Ti4CuO2 (Cmcm) was studied in DFT-r2SCAN, where its formation energy per atom equals -1.66 eV/atom.
Within r2SCAN+rVV10, CaPm2TlN (P4/mmm, No. 123) (remark: 4f moments left out) is found to have a total magnetic moment per atom of 0.00 μ_B/atom.
Within DFT-HSE06, YPdRuO5 (Pbam, No. 55) is found to have a calculated energy band gap of 0.61 eV.
CuFeO(OH)2F (P1) was studied in r2SCAN+U+rVV10, where its theoretical density equals 4.59 g/cc and its formation energy with respect to competing phases equals 28 meV per atom.
Ti2W3Ni (P4/mmm, No. 123) was studied in BEEF-vdW, where its total magnetic moment per atom equals 0.00 μ_B/atom.
Within DFT-r2SCAN, Cu5RuO4 (C2/c, No. 15) is found to have a theoretical density of 6.62 g/cc, a formation energy with respect to competing phases of 133 meV per atom, an energy of cohesion of 4.25 eV/atom and a DOS at EF of 0.22 per eV per atom.
Within r2SCAN+U, InAl2TiO6 (P-1, No. 2) is found to have a total magnetic moment per atom of 0.00 μ_B/atom.
Within DFT-r2SCAN, Zn3MoO5 (P3, No. 143) is found to have a theoretical density of 5.92 g/cc, a formation energy with respect to competing phases of 61 meV per atom, an energy of cohesion of 4.44 eV/atom and a DOS at EF of 0.06 per eV per atom.
BaFeSn (P6_3/mmc, No. 194) was studied in DFT-r2SCAN, where its formation energy per atom equals -0.16 eV/atom.
Within DFT-HSE06, Be13C5N2 (P4/mmm, No. 123) is found to have a calculated energy band gap of 2.40 eV.
Cs2NaMo3O9F3 (R3, No. 146) was studied in DFT-HSE06, where its calculated energy band gap equals 4.31 eV.
Within DFT-r2SCAN, Li3ScNi2 (Pm) is found to have a formation energy per atom of -0.21 eV/atom.